1. Co4Ge6Hf (I-42m, tetragonal), uniaxial [110] strain of -0.5%: MACE-MPA-0 (machine-learned potential) average volume per atom 14.8 Å^3/atom
2. Mg2MoN3 (C2/c, monoclinic): r²SCAN average volume per atom 11.7 Å^3/atom
3. Al2O4Zn spinel (Fd-3m, cubic), under biaxial strain of +1.2% in the (111) plane: GLLB-SC conduction-band effective mass 0.39 m0
4. Al8CoNiRh6 (I4/mmm, tetragonal), under biaxial strain of -1.5% in the (001) plane: r²SCAN DOS within ~0.4 eV of EF 0.356 states/eV per atom, E(ε) − E(0) 6.730 meV/atom, average in-plane stress (σxx + σyy)/2 (tensile > 0) -5.108 GPa
5. MoSe4Ti (P2/m, monoclinic): PET-OMat-S (machine-learned potential) (remark: doubtful: it includes the strain energy of another functional's geometry) ΔEf -0.75 eV atom⁻¹
6. Ca4Sb2S (I-42d), +1% biaxial strain in the (001) plane: SevenNet-0 (machine-learned potential) average volume per atom 29.3 Å^3/atom
7. ordered MnCoPdGa0.5Al0.5 (P-4m2, tetragonal): r²SCAN DOS within ~0.2 eV of EF 0.251 states/eV per atom, spin polarization P close to the Fermi level 43.24 %, largest atomic spin magnetic moment 3.757 μ_B
8. BCNb6Si2 (C2/m, monoclinic): PET-OMat-S (machine-learned potential) ΔEf -0.64 eV atom⁻¹
9. AuBa2FO2 (R-3m, rhombohedral): r²SCAN ΔEf -2.52 eV atom⁻¹
10. AgAuLa2O4 (P-1, triclinic): r²SCAN calculated Eg (direct) 2.098 eV
11. C5FeO5 (C2/c), at 8 GPa: N12-SX calculated band-gap energy 4.63 eV
12. PbS3 (P21/m), at 3 GPa: r2SCAN+rVV10 average volume per atom 22.8 Å^3/atom